DFT results

According to DFT-PBEsol, wurtzite-structure GaN containing 16.7 at.% magnesium and 8.33 at.% tantalum relative to total cations (stress-free, one quasi-random Ga36Mg8Ta4N48 cell, uniform polarization reversal through the layered hexagonal structure) (remark: the same calculation in r2SCAN+rVV10 missed its lab check; real films switch at far lower fields) has an Ec (intrinsic, max. path slope, forward) of 30.5 MV/cm and an ideal coercive field from the steepest point of the switching energy profile, backward of 29.1 MV/cm.
According to optB88-vdW//rev-vdW-DF2, H abstraction, Mo((CH₃)₃CN)2(N(CH₃)₂)2(ads) → Mo((CH₃)₃CN)2(CH₃NCH₂)(N(CH₃)₂)(ads) + H(ads), on Mo(321) with 5.4 Si atoms/nm² preadsorbed (1.67 nm² cell) (remark: the same calculation in rev-vdW-DF2 missed its lab check on clean surfaces' barriers; the clean surface's value is doubtful) has a difference in gas-referenced transition-state energy between the covered and clean surfaces (covered − clean) of 1.77 eV.
At the DFT-r2SCAN level, P at a vacancy trap site in cubic tungsten (space group Pm3̄n) (the lowest of the inequivalent W sites, P next to 10 W) (remark: rough, from a coarse k-mesh) shows a trace of the relaxation volume tensor of -2.9 Å³.
According to r2SCAN+rVV10 on r2SCAN geometries, interstitial Rh in amorphous As₂Se₃ (charge +3, Fermi level at mid-gap, mean over cells' lowest sites) (remark: not checked against measurements; a learned potential made the glass; the guest binds to a flaw of the glass in some cells) has a solution energy with bulk rhodium as the reference state of 1.00 eV and a solution energy relative to a free rhodium atom of -4.78 eV.